GGA-PBEsol predicts that a freestanding sheet of PtSe₂ (ΔL/L_0 = +2.4% along the in-plane direction orthogonal to a shortest lattice vector, other dimensions clamped) has a mean nearest-neighbour distance of 2.504 Å, a geometric thickness (center to center of the outermost atoms) of 2.542 Å, a shortest bond length from Pt to its first coordination sphere of 2.504 Å and a longest Pt–neighbour distance in the first coordination sphere of 2.517 Å.
GGA-PBE gives Au₄InGe in P6̄m2, No. 187 (lattice parameters set to Cu₄InGe values) a mean nearest-neighbour distance of 2.573 Å and an avg. 1NN shell distance (Au site) of 2.791 Å.
r²SCAN predicts that a freestanding sheet of MgI₂ has a mean nearest-neighbour distance of 2.750 Å, a geometric thickness (center to center of the outermost atoms) of 3.349 Å, a cell parameter a of 4.364 Å and a mean bond length between the Mg site and its 4 nearest neighbours of 2.750 Å.
GGA-PBEsol predicts that In₇P₄As₃ in Cm, No. 8 (ε_biax = +2.4% in the (001) plane, all other strains zero) has a mean nearest-neighbour distance of 2.595 Å, a shortest bond length from P to its first coordination sphere of 2.575 Å and a longest P–neighbour distance in the first coordination sphere of 2.607 Å.
GGA-PBEsol gives PdSeS in Pca2₁, No. 29 (+1.12% shear deformation between [010] and [001]) a mean nearest-neighbour distance of 2.278 Å, a shortest bond length from Pd to its first coordination sphere of 2.326 Å and a longest Pd–neighbour distance in the first coordination sphere of 2.448 Å.
GGA-PBE gives Sn₂Ge₂SeTe₃ in Cm, No. 8 (+1.6% [001] uniaxial strain, lateral dimensions fixed) a mean nearest-neighbour distance of 2.863 Å, a shortest bond length from Te to its first coordination sphere of 2.863 Å and a longest Te–neighbour distance in the first coordination sphere of 3.426 Å.
GGA-PBEsol predicts that Bi₂LuAlO₆ in P4/mmm, No. 123 (lattice parameters set to Bi₂ScAlO₆ values) has a mean nearest-neighbour distance of 2.038 Å and a mean bond length between the Lu site and its 6 nearest neighbours of 2.004 Å.
DFT-LDA gives Ag2Cu3AuSn2 in Pm (+1% biaxial strain in the (001) plane, other dimensions held) a mean nearest-neighbour distance of 2.731 Å, a shortest bond length from Cu to its first coordination sphere of 2.678 Å and a longest Cu–neighbour distance in the first coordination sphere of 3.001 Å.
GGA-PBE predicts that LaYAl₂O₆ in R32, No. 155 (+1.5% (101̄0) biaxial strain) (remark: doubtful: the cells may differ in a second way, such as a distortion that only some of them made, so their differences needn't come from the stated change) has a mean nearest-neighbour distance of 2.008 Å, a shortest bond length from La to its first coordination sphere of 2.399 Å, a longest La–neighbour distance in the first coordination sphere of 2.492 Å and a strain perpendicular to the (101̄0) plane of -0.950 %.
r²SCAN gives HfSi2N4 in Imma (on the lattice of GeSi2N4) a mean nearest-neighbour distance of 1.785 Å and a mean bond length between the Hf site and its 6 nearest neighbours of 2.040 Å.
GGA-PBEsol gives Ga₂PSb in P3m1, No. 156 (lattice parameters set to In₂PSb values) a mean nearest-neighbour distance of 2.596 Å and a mean bond length between the Ga site and its 4 nearest neighbours of 2.688 Å.
r²SCAN gives MgSc2Ga2 in P4/mbm (+1.5% biaxial strain in the (001) plane, other dimensions held) a mean nearest-neighbour distance of 2.730 Å, a shortest bond length from Ga to its first coordination sphere of 2.541 Å and a longest Ga–neighbour distance in the first coordination sphere of 2.928 Å.
GGA-PBE gives Pt3Pb2TeS in R3m (+1.5% biaxial strain in the (0001) plane, other dimensions held) a mean nearest-neighbour distance of 2.566 Å, a shortest bond length from Te to its first coordination sphere of 2.602 Å and a longest Te–neighbour distance in the first coordination sphere of 2.602 Å.
GGA-PBEsol gives ZrTaN2 in P-3m1 (on the lattice of ZrMoN2) a mean nearest-neighbour distance of 2.205 Å and a mean bond length between the Ta site and its 6 nearest neighbours of 2.175 Å.
GGA-PBE gives Pb₅SnS₄Se₂ in C2/m, No. 12 (+3% [010] uniaxial strain, lateral dimensions fixed) a mean nearest-neighbour distance of 3.008 Å, a shortest bond length from Pb to its first coordination sphere of 2.990 Å and a longest Pb–neighbour distance in the first coordination sphere of 3.112 Å.
GGA-PBE gives InGaN2 in P3m1 (+2.4% uniaxial strain along [1-100], other dimensions held) a mean nearest-neighbour distance of 2.045 Å, a shortest bond length from Ga to its first coordination sphere of 1.958 Å and a longest Ga–neighbour distance in the first coordination sphere of 2.089 Å.
GGA-PBE predicts that ζ′-Ag₂Ga (ε_biax = +1% in the (0001) plane, all other strains zero) has a mean nearest-neighbour distance of 2.786 Å, a shortest bond length from Ga to its first coordination sphere of 2.743 Å and a longest Ga–neighbour distance in the first coordination sphere of 2.948 Å.
r²SCAN gives IrNi3Si4 in Cc (+1.6% uniaxial strain along [001], other dimensions held) a mean nearest-neighbour distance of 2.311 Å, a shortest bond length from Ir to its first coordination sphere of 2.351 Å and a longest Ir–neighbour distance in the first coordination sphere of 2.468 Å.
r²SCAN gives a sheet of InCl3 (on the lattice of InBr3) a mean nearest-neighbour distance of 2.571 Å, a geometric thickness (center to center of the outermost atoms) of 2.841 Å and a mean bond length between the Cl site and its 2 nearest neighbours of 2.571 Å.
GGA-PBE gives WCrO6 in Cmm2 (+5.4% shear strain between [010] and [001]) a mean nearest-neighbour distance of 1.715 Å, a shortest bond length from W to its first coordination sphere of 1.773 Å and a longest W–neighbour distance in the first coordination sphere of 2.165 Å.
GGA-PBEsol gives WNb in Cmmm, No. 65 (lattice parameters set to TaNb values) a mean nearest-neighbour distance of 2.836 Å and a mean bond length between the W site and its 8 nearest neighbours of 2.839 Å.
GGA-PBEsol predicts that Ag₂S in Cmcm, No. 63 (ε_biax = +2.4% in the (100) plane, all other strains zero) has a mean nearest-neighbour distance of 2.418 Å, a shortest bond length from Ag to its first coordination sphere of 2.379 Å and a longest Ag–neighbour distance in the first coordination sphere of 2.650 Å.
GGA-PBEsol gives a freestanding sheet of CdSn₃O₄ (uniaxial strain of -2% in the sheet plane, transverse to the shortest primitive vector) a mean nearest-neighbour distance of 2.199 Å, a geometric thickness (center to center of the outermost atoms) of 2.275 Å, a shortest bond length from Cd to its first coordination sphere of 2.183 Å, a longest Cd–neighbour distance in the first coordination sphere of 2.183 Å and an in-plane lateral strain of 0.019 %.
r²SCAN predicts that AgCoO2 in R-3m (on the lattice of NaCoO2) has a mean nearest-neighbour distance of 2.012 Å and a mean bond length between the Ag site and its 6 nearest neighbours of 2.355 Å.
GGA-PBE predicts that a freestanding sheet of BiGaSe₂Te (lattice parameters set to BiSbSe₂Te values) has a mean nearest-neighbour distance of 2.834 Å, a geometric thickness (center to center of the outermost atoms) of 6.683 Å and a mean bond length between the Ga site and its 6 nearest neighbours of 2.867 Å.
GGA-PBEsol predicts that In₅AlP₃As₃ in P3m1, No. 156 (+1.8% shear deformation between [112̄0] and [11̄00]) has a mean nearest-neighbour distance of 2.534 Å, a shortest bond length from P to its first coordination sphere of 2.539 Å and a longest P–neighbour distance in the first coordination sphere of 2.561 Å.
GGA-PBE predicts that MgGeO₃ in C2/m, No. 12 (lattice parameters set to MgSiO₃ values) has a mean nearest-neighbour distance of 1.785 Å and a mean bond length between the Ge site and its 4 nearest neighbours of 1.765 Å.
GGA-PBE gives MnCoPtPd in Pmm2, No. 25 (-1.5% [100] uniaxial strain, lateral dimensions fixed) a mean nearest-neighbour distance of 2.660 Å, a shortest bond length from Mn to its first coordination sphere of 2.681 Å and a longest Mn–neighbour distance in the first coordination sphere of 2.784 Å.
GGA-PBEsol predicts that KYCdN₂ in Pmm2, No. 25 (lattice parameters set to RbYCdN₂ values) has a mean nearest-neighbour distance of 2.467 Å and a mean bond length between the K site and its 6 nearest neighbours of 3.166 Å.
PBE+D3(BJ) predicts that trigonal Se (+6.75% shear deformation between [11̄00] and [0001]) has a mean nearest-neighbour distance of 2.439 Å, a shortest bond length from Se to its first coordination sphere of 2.435 Å and a longest Se–neighbour distance in the first coordination sphere of 2.448 Å.
GGA-PBEsol gives FeNiB₂ in Imma, No. 74 (ε_biax = +4.5% in the (001) plane, all other strains zero) a mean nearest-neighbour distance of 1.963 Å, a shortest bond length from B to its first coordination sphere of 1.824 Å and a longest B–neighbour distance in the first coordination sphere of 2.216 Å.
GGA-PBEsol predicts that Ag₅CuSn₂ in Pm, No. 6 (+2.25% shear deformation between [001] and [010]) has a mean nearest-neighbour distance of 2.842 Å, a shortest bond length from Sn to its first coordination sphere of 2.821 Å and a longest Sn–neighbour distance in the first coordination sphere of 3.018 Å.